Calculated properties

At the PBE level, TiNbGe4 (F222) shows a lattice constant a of 5.055 Å, a lattice constant b of 8.706 Å, a lattice constant c of 8.886 Å, a density of 7.325 g/cm³ and a mean distance to the nearest neighbour of 2.650 Å.